First-principles data

monoclinic (P21/c) HfO2 with Gd on 6.25% of the cation sites and compensating vacancies on 1.56% of the O sites, clamped to the polar phase's (111) plane at +3% biaxial strain, in its own lowest orientation, one quasi-random Hf30Gd2O63 cell | LDA (remark: not checked against measurements) | energy referenced to the polar Pca21 film: -39.7 meV per formula unit